Calculated properties

When tetragonal Hg2Ba9Te9 (I4/mmm) is calculated with r2SCAN, the ion-clamped dielectric constant (r²SCAN) is 6.05.